First-principles data

At the PBEsol on r2SCAN geometries level, an interstitial metal atom, Sb, in a-SiN:H with hydrogen concentration of 20 at.% (charge +2, Fermi level at mid-gap, mean over cells' lowest sites) (remark: not checked against measurements; the glass is a bond-switching model; the guest binds to a flaw of the glass in some cells) shows an insertion energy relative to bulk Sb of 3.66 eV and a solution energy (atomic Sb reference) of 0.56 eV.
At the ωB97M-V//ωB97X-D3(BJ) level, bond cleavage in gaseous RuF2Cl⁻ yielding RuFCl⁻ and a neutral F atom (remark: not checked against measurements) shows an energy change on dissociation at 0 K of 4.18 eV.
According to harmonic transition-state theory on rev-vdW-DF2, the elementary step AlCl2* + * → AlCl* + Cl* on Mo(321) (remark: this method missed its lab check on barriers) has a log10 of the forward rate constant in s⁻¹ at 200 °C of 11.3, a log10 of the forward rate constant in s⁻¹ at 300 °C of 11.5, a log10 of the forward rate constant in s⁻¹ at 400 °C of 11.7 and a log₁₀(k_−1/s⁻¹), reverse step, per site with θ = 1 for each reacting adsorbate, T = 300 °C of 4.4.
According to transition-state theory on rev-vdW-DF2//r2SCAN+rVV10, bis(ethylcyclopentadienyl)ruthenium adsorbed on a full inhibitor layer of (3-aminopropyl)triethoxysilane (bound by APTES + H* → SiC7H18NO2* + C2H6O; 1.4 per nm²) on amorphous SiO2 with 4.1 OH per nm² (1.45 nm² cell) (remark: not checked against measurements; one patch of a glass that a learned potential made; the slab has a lower form; with estimated vibrations) has an Arrhenius activation energy of molecular desorption at 250 °C of 0.67 eV, a log10 of the rate coefficient for molecular desorption in s⁻¹ at 150 °C of 10.2, a log10 of the rate coefficient for molecular desorption in s⁻¹ at 250 °C of 11.8 and a log10 of the rate coefficient for molecular desorption in s⁻¹ at 350 °C of 12.8.
According to r2SCAN+rVV10, polar orthorhombic (Pca21) HfO2 ((111) film at +2% biaxial strain, uniform polarization reversal with the polar and spacer layers swapping roles) (remark: this method missed its lab check; real films switch at far lower fields) has an intrinsic E_c from the steepest slope of the path (forward) of 14.5 MV/cm and a backward-switching intrinsic E_c, from the steepest gradient of the energy–polarization path of 14.5 MV/cm.
At the ωB97X-D3(BJ) level, the transition-state structure for vapor-phase formation of Hf(NH2)I3 and SiI(NH2)3 from HfI4 and Si(NH2)4 (singlet path; second reactant: a molecular model of an amino group; surface modeled: silicon nitride) (remark: another of the model's groups binds in the highest saddle, which may lie too low) shows a Mayer BO (I-H, longer additional reactant–reactant bond) of 0.17 and a Hirshfeld charge of the first reactant fragment of -0.38 e.
According to LDA on r2SCAN+rVV10 geometries, Ge-doped 180° (010) domain wall (Ge on the Zr site) in the polar orthorhombic Pca2_1 phase of ZrO2 (with the tetragonal pattern kept and the polar layers in register, charge 0, defect at (0, 0, 0) of the non-polar parent's cell, one defect per 54 Å² of wall) (remark: not checked against measurements) has a defect energy offset between the two domains, magnitude of 0.000 eV.
According to r2SCAN on rescaled PBEsol geometries, (0001) cleavage through a layer of substitutional Sn on Co sites in Co (space group P6_3/mmc) (4.78 Sn per nm² or 1 per 4 primitive cells of the plane, neutral cell, cut between atomic planes 1.98 Å apart) (remark: not checked against measurements) has a relaxed cleavage energy (sum over both faces) of 2.59 J/m2.